Simulation summary

| crystal | symmetry | functional | result | experimental value |
|---|---|---|---|---|
| CrNi6Sb | P4/mmm | MACE-MPA-0 (machine-learned potential) | shear modulus (Hill average) 76.71 GPa; Young's modulus (Hill average) 201.4 GPa; elastic constant C11 272.8 GPa; elastic constant C12 133.7 GPa; elastic constant C13 143.7 GPa; elastic constant C33 231.3 GPa | - |
| Po1 Se2 | C2/m, #12 | rVV10 | shear modulus (Hill average) 18.84 GPa; Young's modulus (Hill average) 47.91 GPa; Poisson's ratio (Hill average) 0.271 | - |
| Sc5BiSiSe3S2 | Cm | PET-OMat-S (machine-learned potential) | shear modulus (Hill average) 26.42 GPa; Young's modulus (Hill average) 69.34 GPa; Poisson's ratio (Hill average) 0.312; longitudinal speed of sound in a polycrystal 4.462 km/s; transverse speed of sound in a polycrystal 2.332 km/s; elastic Debye temperature 278.3 K | - |
| Mn4Co2PdNi | Amm2 | PET-OMat-S (machine-learned potential) | shear modulus (Hill average) 71.88 GPa; Young's modulus (Hill average) 188.5 GPa; Poisson's ratio (Hill average) 0.311; longitudinal speed of sound in a polycrystal 5.675 km/s; transverse speed of sound in a polycrystal 2.972 km/s; elastic Debye temperature 422.9 K | - |
| fluorite-type palladium dihydride | - | DFT (PBEsol) | shear modulus (Hill average) 26.60 GPa; Young's modulus (Hill average) 75.85 GPa; Poisson's ratio (Hill average) 0.426; longitudinal speed of sound in a polycrystal 4.951 km/s; transverse speed of sound in a polycrystal 1.780 km/s; elastic Debye temperature 312.5 K | - |
| Cu1 Hf1 N1 S1 | R-3m, #166 | PET-OMat-S (machine-learned potential) | shear modulus (Hill average) 51.17 GPa; Young's modulus (Hill average) 136.9 GPa; elastic constant C11 216.1 GPa; elastic constant C12 141.7 GPa; elastic constant C13 87.25 GPa; elastic constant C33 207.3 GPa | - |
| Co2 Mn3 Ni7 | Pmmm, #47 | MEAM (force field) | shear modulus (Hill average) 72.92 GPa; Young's modulus (Hill average) 192.6 GPa; Poisson's ratio (Hill average) 0.321; longitudinal speed of sound in a polycrystal 5.699 km/s; transverse speed of sound in a polycrystal 2.927 km/s; elastic Debye temperature 435.2 K | - |
| S5 Se2 Sn7 | C2/m, #12 | DFT (PBEsol) | shear modulus (Hill average) 31.34 GPa; Young's modulus (Hill average) 79.89 GPa; Poisson's ratio (Hill average) 0.275; longitudinal speed of sound in a polycrystal 4.250 km/s; transverse speed of sound in a polycrystal 2.369 km/s; elastic Debye temperature 270.7 K | - |
| BaB6 (barium hexaboride) | Pm-3m, #221 | PET-MAD-S 1.6 (machine-learned potential) | shear modulus (Hill average) 112.7 GPa; Young's modulus (Hill average) 268.4 GPa; elastic constant C11 324.8 GPa; elastic constant C12 54.67 GPa; elastic constant C44 99.85 GPa; Poisson's ratio (Hill average) 0.191 | Young's modulus = 385 GPa (CaB6 type) |
| ScHfP2 | P4/mmm | PET-OMAD-S (machine-learned potential) | shear modulus (Hill average) 71.62 GPa; Young's modulus (Hill average) 181.2 GPa; elastic constant C11 216.2 GPa; elastic constant C12 134.4 GPa; elastic constant C13 32.44 GPa; elastic constant C33 327.5 GPa | - |
| Nb2 Sc1 Ta6 | P-3m1, #164 | PET-OMat-S (machine-learned potential) | shear modulus (Hill average) 39.49 GPa; Young's modulus (Hill average) 109.2 GPa; elastic constant C11 211.8 GPa; elastic constant C12 140.6 GPa; elastic constant C13 121.6 GPa; elastic constant C33 201.7 GPa | - |
| Cu1 Ru1 Sc2 | Fm-3m, #225 | PET-OMAD-S (machine-learned potential) | shear modulus (Hill average) 41.95 GPa; Young's modulus (Hill average) 112.6 GPa; elastic constant C11 157.6 GPa; elastic constant C12 99.00 GPa; elastic constant C44 53.35 GPa; Poisson's ratio (Hill average) 0.342 | - |
| Ba6 O8 Ti1 | Fm-3m, #225 | rigid-ion Morse (force field) | shear modulus (Hill average) 34.38 GPa; Young's modulus (Hill average) 86.58 GPa; elastic constant C11 121.7 GPa; elastic constant C12 28.98 GPa; elastic constant C44 28.12 GPa; Poisson's ratio (Hill average) 0.259 | - |
| As1 Ni2 O8 Sb1 | Imm2, #44 | SevenNet-0 (machine-learned potential) | shear modulus (Hill average) 44.96 GPa; Young's modulus (Hill average) 117.7 GPa; Poisson's ratio (Hill average) 0.309; longitudinal speed of sound in a polycrystal 5.284 km/s; transverse speed of sound in a polycrystal 2.778 km/s; elastic Debye temperature 422.4 K | - |
| Cd2 Hg1 S2 Te1 | I-4m2, #119 | Stillinger-Weber (force field) | shear modulus (Hill average) 25.38 GPa; Young's modulus (Hill average) 65.94 GPa; elastic constant C11 85.56 GPa; elastic constant C12 32.90 GPa; elastic constant C13 42.99 GPa; elastic constant C33 83.82 GPa | - |
| Na3PSe4 | Pmn21 | PET-MAD-S 1.6 (machine-learned potential) | shear modulus (Hill average) 4.46 GPa; Young's modulus (Hill average) 12.51 GPa; Poisson's ratio (Hill average) 0.404; longitudinal speed of sound in a polycrystal 3.087 km/s; transverse speed of sound in a polycrystal 1.240 km/s; elastic Debye temperature 134.9 K | - |
| C (carbon) | Fd-3m, #227 | GFN1-xTB (tight binding) | shear modulus (Hill average) 508.3 GPa; Young's modulus (Hill average) 1156 GPa; elastic constant C11 1068 GPa; elastic constant C12 261.2 GPa; elastic constant C44 593.3 GPa; Poisson's ratio (Hill average) 0.137 | shear modulus = 530 GPa (diamond), Young's modulus = 1200 GPa (diamond, 298 K), C11 = 1076 GPa (diamond, 300 K), C12 = 125 GPa (diamond, 300 K), C44 = 576 GPa (cubic, single crystal), Poisson's ratio = 0.068 (diamond, treated as isotropic solid) |
| Cu1 Hf1 Mg1 O4 | Imma, #74 | MACE-MPA-0 (machine-learned potential) | shear modulus (Hill average) 52.70 GPa; Young's modulus (Hill average) 139.1 GPa; Poisson's ratio (Hill average) 0.320; longitudinal speed of sound in a polycrystal 5.463 km/s; transverse speed of sound in a polycrystal 2.812 km/s; elastic Debye temperature 412.3 K | - |
| Ce1 Mg1 P2 Pt2 | P-3m1, #164 | PET-OMat-S (machine-learned potential) | shear modulus (Hill average) 26.58 GPa; Young's modulus (Hill average) 73.48 GPa; elastic constant C11 211.1 GPa; elastic constant C12 125.1 GPa; elastic constant C13 68.42 GPa; elastic constant C33 99.25 GPa | - |
| F6 Li1 N1 Rb2 | Fm-3m, #225 | DFT (PBEsol) | shear modulus (Hill average) 20.53 GPa; Young's modulus (Hill average) 53.98 GPa; elastic constant C11 59.12 GPa; elastic constant C12 43.37 GPa; elastic constant C44 38.11 GPa | - |
| Co3 Cu1 Ni2 | P3m1, #156 | MACE-MPA-0 (machine-learned potential) | shear modulus (Hill average) 95.07 GPa; Young's modulus (Hill average) 245.7 GPa; elastic constant C11 353.8 GPa; elastic constant C12 139.9 GPa; elastic constant C13 103.7 GPa; elastic constant C33 371.9 GPa | - |
| Fe2S3 (iron(III) sulfide) | P21/m, #11 | PET-OMat-S (machine-learned potential) | shear modulus (Hill average) 46.80 GPa; Young's modulus (Hill average) 114.5 GPa; energy relative to the C2/m structure -119.7 meV/atom; Poisson's ratio (Hill average) 0.223; longitudinal speed of sound in a polycrystal 5.246 km/s; transverse speed of sound in a polycrystal 3.132 km/s | - |
| Ag2CuSbS4 | I-42m | PET-MAD-S 1.6 (machine-learned potential) | shear modulus (Hill average) 17.40 GPa; Young's modulus (Hill average) 47.58 GPa; elastic constant C11 69.67 GPa; elastic constant C12 50.65 GPa; elastic constant C13 54.55 GPa; elastic constant C33 84.26 GPa | - |
| Ca2 Ga1 In1 N2 | P4mm, #99 | SevenNet-0 (machine-learned potential) | shear modulus (Hill average) 28.96 GPa; Young's modulus (Hill average) 75.26 GPa; elastic constant C11 96.34 GPa; elastic constant C12 40.12 GPa; elastic constant C13 45.19 GPa; elastic constant C33 111.9 GPa | - |